Computed values

## Li8CdGa2 [R-3m]
DFT (r2SCAN) results
interband ε2 (3 eV): 7.4
interband ε2 (5 eV): 3.4